We ran optB88-vdW//rev-vdW-DF2 on CH3NC(CH3)NCH2* → CH3NC(CH3)NCH* + H* on Ru(10-15) (remark: not checked against measurements) and found that its energy of reaction with all species adsorbed separately is 0.04 eV. When CCHCH(O)CCC(ads) → CCCCHO(ads) + CHC(ads) on Mo(110) is calculated with r2SCAN+rVV10//rev-vdW-DF2 (remark: not checked against measurements), the energy of reaction with all species adsorbed separately is -1.13 eV.